First-principles data

the third intermediate in the aqueous cleavage of the Mo-N bond of MoO2(OH)-NHMoO2OH (a cluster model of the oxidised surface of a nitride of Mo) by HO2⁻ (keeping its O-O bond), 3 further explicit waters, etchant at 1 mol/L, a path on which the metal first binds the new group; at this point: with the bond whole and a new group other than water on the metal | B3LYP-D4/C-PCM | Mo-N bond distance (bond to the leaving group): 2.568 angstrom
gas-phase reaction MoH2Cp2 + Si(NH2)(OSiH3)3 → MoH(NHSi(OSiH3)3)Cp2 + H2, second reactant: a molecular model of an amino group on oxide; surface modeled: silicon oxynitride | ωB97X-D3(BJ) | d(Mo–N) of the new bond in the first product: 2.10 angstrom | Mayer bond index for the Mo-N bond formed in the first product: 0.75 | Mo Hirshfeld charge (first product): 0.49 e | length of the new H-H bond in the second product: 0.76 angstrom | bond order (Mayer) of the H-H bond created in the second product: 1.00